DFT results

Within PET-MAD-S 1.6 (machine-learned potential), zinc telluride (ZnTe) (P6_422) ([0001] axis strained by +2.25%, remaining dimensions unchanged) is found to have a ΔE vs. the undeformed cell of 3.872 meV/atom and a σ (uniaxial, tension positive) of 2.131 GPa.

Within MS-PBEl, titanium rhodium arsenide (TiRhAs) (P-62m) is found to have a mean density of states in a window of roughly ±0.2 eV centred on EF of 0.541 states/eV per atom.

lead hafnium titanium oxide (Pb2HfTiO6) (Imm2) (external pressure of 4 GPa) was studied in HISS+SOC, where its lowest ω_opt(Γ) (< 0 if imaginary) equals 52.27 1/cm.

sodium hafnium zirconium nitride (Na2Hf3ZrN6) (Cm) was studied in r2SCAN meta-GGA, where its maximum phonon frequency at Γ (simulation cell) equals 684.5 1/cm and its ΔE_mix vs. P-3m1 NaHf2N3 and P-3m1 NaZr2N3 equals 0.781 meV/atom.

SiO2 (P2_1/c) (ε_biax = -1.6% in the (001) plane) was studied in GGA-PBEsol, where its low-frequency dielectric constant equals 4. When unstrained SiO2 (amorphous, fused quartz) is measured, the static permittivity is 3.9 (at 1 MHz).

Within HSE06 hybrid DFT, Cd5S3Se2 (I-4m2) (+1% uniaxial strain along [001]) is found to have a lattice constant a of 4.219 Å, a length of lattice vector c of 30.21 Å, a D_calc of 5.041 g/cm³, an average nearest-neighbor distance of 2.586 Å, a minimum distance from Cd to its nearest neighbors of 2.559 Å and a longest Cd–X distance (X = first-shell neighbor) of 2.648 Å.

Sn2Pb3SeTe4 (I4mm) ([100] axis strained by +2.4%, remaining dimensions unchanged) was studied in HSE06 hybrid DFT, where its computed E_gap equals 0.5 eV.

Al2In3P4Sb (R3m) (ε_biax = +4.5% in the (0001) plane) was studied in r2SCAN meta-GGA (remark: without LO-TO splitting), where its top zone-centre optical mode equals 429 1/cm.

Within GW (G0W0@r2SCAN), Hg4Cd2Se3S3 (P1) is found to have a computed E_gap of 0.4 eV.

magnesium molybdenum oxide (MgMoO4) (P2_1/c) was studied in r2SCAN meta-GGA, where its E_f equals -2.4 eV/atom. Measurements on MgMoO4 (C2/m) find a formation enthalpy of -329.9 kcal/mol (298 K).

intermetallic ScZrRuIr (F-43m) was studied in GGA-PBEsol, where its volume per atom equals 17 Å³/atom.

Within PET-OMat-S (machine-learned potential), Ag2CuSnS4 (Fmm2) is found to have an elastic Debye temperature θD of 222.2 K.

BaPdGe3 (Fmm2) was studied in HISS, where its mean density of states in a window of roughly ±0.4 eV centred on EF equals 0.282 states/eV per atom.

Within MACE-MPA-0 (machine-learned potential), potassium thallium copper bromide (KTlCu2Br4) (I222) is found to have a maximum phonon frequency at Γ (simulation cell) of 298.5 1/cm.

Within r2SCAN meta-GGA, Ru4GeSi3 (R3) (at 2 GPa) is found to have a volume per atom of 13 Å³/atom.

Within r2SCAN meta-GGA, Sc8S5O7 (C2) is found to have an E_f of -3.0 eV/atom.

intermetallic SrCo2Sn2 (I4/mmm) was studied in BEEF-vdW, where its mean density of states in a window of roughly ±0.2 eV centred on EF equals 0.846 states/eV per atom.

Within BEEF-vdW, strontium platinum germanide (SrPtGe3) (I4mm) (remark: without LO-TO splitting) is found to have a top zone-centre optical mode of 207 1/cm.

SnW2S3Se3 (Cm) (ε_biax = +1.6% in the (001) plane) was studied in PET-OMat-S+D3(BJ) (machine-learned potential) (remark: without LO-TO splitting), where its top zone-centre optical mode equals 351 1/cm.

Within MN15-L, intermetallic BaAlZn2 (Fm-3m) is found to have an average band velocity magnitude at EF of 8.541 10⁵ m/s.

Within r2SCAN meta-GGA, Cr4Ti4C3N (I4mm) is found to have a volume per atom of 11 Å³/atom.

Within vdW-DF2, lead niobium oxide (Pb3Nb2O8) (R-3m) is found to have an E_f of -2.3 eV/atom.

scandium titanium nitride (ScTi2N2) (Immm) was studied in MACE-MPA-0 (machine-learned potential), where its lowest ω_opt(Γ) (< 0 if imaginary) equals 168.9 1/cm.

Within GGA-PBEsol, barium strontium telluride (BaSrTe2) (P4/mmm) (uniaxial strain ∥ [001]: +2%) is found to have a ΔE vs. the undeformed cell of 3.486 meV/atom and a σ (uniaxial, tension positive) of 1.408 GPa.